HSE06+D3(BJ) run on In₃NP₂ (No. 156), (112̄0) face, slab thickness = 5.9 Å finished: EA = 4.2 eV